First-principles data

- Mg4Ag15Ga in P4/mmm: r2SCAN plasma frequency 7.62 eV, rms Fermi velocity 11.7 ×10⁵ m/s, resistivity times mean free path 10.3 ×10⁻¹⁶ Ω m², lowest plasma frequency 7.48 eV, highest plasma frequency 7.68 eV, resistivity times mean free path along best axis 10.1 ×10⁻¹⁶ Ω m²
- trigonal Sr₃Al₂SbO₉ in P3̄m1: r2SCAN plasma frequency 1.47 eV, rms Fermi velocity 2.10 ×10⁵ m/s, resistivity times mean free path 48.5 ×10⁻¹⁶ Ω m², lowest plasma frequency 0.39 eV, highest plasma frequency 1.78 eV, resistivity times mean free path along best axis 33.1 ×10⁻¹⁶ Ω m²
- cubic Sc₂Rh₂O₇ in Fd3̄m: r2SCAN plasma frequency 1.51 eV, rms Fermi velocity 1.88 ×10⁵ m/s, resistivity times mean free path 42.2 ×10⁻¹⁶ Ω m², spin polarisation of current -100 %
- orthorhombic Zr₅Ge₂As₂ in Cmce: r2SCAN plasma frequency 2.06 eV, rms Fermi velocity 3.36 ×10⁵ m/s, resistivity times mean free path 41.5 ×10⁻¹⁶ Ω m², lowest plasma frequency 1.78 eV, highest plasma frequency 2.26 eV, resistivity times mean free path along best axis 36.7 ×10⁻¹⁶ Ω m²
- tetragonal PdAg₄Au₄ in I4/mmm: r2SCAN plasma frequency 6.65 eV, rms Fermi velocity 10.9 ×10⁵ m/s, resistivity times mean free path 12.7 ×10⁻¹⁶ Ω m², lowest plasma frequency 6.04 eV, highest plasma frequency 6.94 eV, resistivity times mean free path along best axis 12.0 ×10⁻¹⁶ Ω m²
- monoclinic Ti₄Fe₂Ga₅ in P2/m: r2SCAN plasma frequency 3.21 eV, rms Fermi velocity 3.58 ×10⁵ m/s, resistivity times mean free path 18.4 ×10⁻¹⁶ Ω m², lowest plasma frequency 2.30 eV, highest plasma frequency 4.25 eV, resistivity times mean free path along best axis 11.2 ×10⁻¹⁶ Ω m²
- monoclinic Hf₂AgGa₃ in Cm: r2SCAN plasma frequency 3.48 eV, rms Fermi velocity 4.84 ×10⁵ m/s, resistivity times mean free path 20.3 ×10⁻¹⁶ Ω m², lowest plasma frequency 2.93 eV, highest plasma frequency 4.08 eV, resistivity times mean free path along best axis 15.6 ×10⁻¹⁶ Ω m²
- trigonal Ba₃YBi₂O₉ in P3̄m1: r2SCAN plasma frequency 1.91 eV, rms Fermi velocity 4.08 ×10⁵ m/s, resistivity times mean free path 61.1 ×10⁻¹⁶ Ω m², lowest plasma frequency 0.84 eV, highest plasma frequency 2.26 eV, resistivity times mean free path along best axis 45.8 ×10⁻¹⁶ Ω m²
- orthorhombic Ca₂PtIn in Amm2: r2SCAN plasma frequency 4.22 eV, rms Fermi velocity 5.97 ×10⁵ m/s, resistivity times mean free path 17.4 ×10⁻¹⁶ Ω m², lowest plasma frequency 3.01 eV, highest plasma frequency 5.22 eV, resistivity times mean free path along best axis 12.0 ×10⁻¹⁶ Ω m²
- monoclinic Mg₄PdAg₅ in C2/m: r2SCAN plasma frequency 7.47 eV, rms Fermi velocity 11.2 ×10⁵ m/s, resistivity times mean free path 10.3 ×10⁻¹⁶ Ω m², lowest plasma frequency 7.01 eV, highest plasma frequency 8.00 eV, resistivity times mean free path along best axis 9.27 ×10⁻¹⁶ Ω m²
- monoclinic LaAuSn₂ in P2₁/m: r2SCAN plasma frequency 2.44 eV, rms Fermi velocity 5.62 ×10⁵ m/s, resistivity times mean free path 53.7 ×10⁻¹⁶ Ω m², lowest plasma frequency 1.32 eV, highest plasma frequency 3.40 eV, resistivity times mean free path along best axis 31.0 ×10⁻¹⁶ Ω m²
- Rh2Ga3 in P-3m1: r2SCAN plasma frequency 5.97 eV, rms Fermi velocity 6.06 ×10⁵ m/s, resistivity times mean free path 9.06 ×10⁻¹⁶ Ω m², lowest plasma frequency 5.41 eV, highest plasma frequency 6.23 eV, resistivity times mean free path along best axis 8.10 ×10⁻¹⁶ Ω m²